Calculated properties

[the study of adsorption in HSE06 (starting from r2SCAN's structures)] Zr4BN3 (100) surface (No. 221): HSE06 adsorption energy of CO = -1.339 eV
[HSE06] Al2SeO6 (Pnnm): calculated bandgap energy = 5.08 eV
[r2SCAN+rVV10] realgar (As4S4) (P21/c), (110) surface: surface energy γ = 0.19 J m⁻²
[r2SCAN+rVV10] Cd5Al2Te8 (No. 119): E_form = -0.52 eV atom⁻¹
[r2SCAN+rVV10] BaCa2(AsO4)2 (C2/c): magnetic moment = 0.00 Bohr magnetons per atom
[r2SCAN+rVV10] sphalerite zinc monoselenide: contribution of {001} to the surface area of the equilibrium crystal shape (ECS) = 1.8 %
[PBEsol with ACBN0's U's] Zn3MoN4 (Pmn21): mean Hubbard parameter U for the p states of the most electronegative anion (ACBN0) = 4.6 eV
[HSEsol] PbMg7Ga16Te16Se16 (C2): E_form = -0.70 eV atom⁻¹
[r2SCAN] high-temperature barium metasilicate, neutral V_O defect: change in total cell magnetization due to one vacancy = 0.00 Bohr magnetons
[r2SCAN+rVV10] Ag2HgSnTeSe3 (No. 8): density ρ = 6.46 g/cm3, energy relative to competing phases = 31 meV/atom, atomization energy per atom = 2.85 eV atom⁻¹
[the study of a defect (r2SCAN, against HSE06's band edges)] wurtzite BeO (P63mc), interstitial F: mid-gap defect formation energy in the most favourable chemical-potential limit = 4.95 eV, interstitial formation energy at mid-gap (elemental reference) = 2.12 eV
[r2SCAN] SmNiSb2 (P4/nmm) (remark: 4f moments left out): magnetic moment = 0.00 Bohr magnetons per atom
[HSE06] alpha-quartz silicon(IV) oxide (No. 154): calculated bandgap energy = 7.78 eV [experimental value: band gap = 9.0 eV (quartz, approximate)]
[HSE06] Cu4SiP8 (No. 88): calculated bandgap energy = 1.92 eV
[r2SCAN+U+rVV10] Co5Te4O11Cl4 (No. 2) (remark: the magnetic order is undecided): maximum atomic magnetic moment μ_max = 2.59 Bohr magnetons, saturation magnetization = 0.09 T, min(E_non-FM) − E_FM = -11 meV per magnetic atom
[HSE06] Sc2MoO6 (No. 150): calculated lowest direct bandgap = 3.78 eV